Computed values

compound & method & q_ads (Bader) [e] & adsorbate-induced work function change, one adsorbate per 1.37 nm² [eV] & highest-frequency harmonic mode of the adsorbate [1/cm] \\
\hline
Al(CH₃)₃I on Al-terminated γ-TiAl(110) & rev-vdW-DF2 & -0.82 & 0.46 & 3072 \\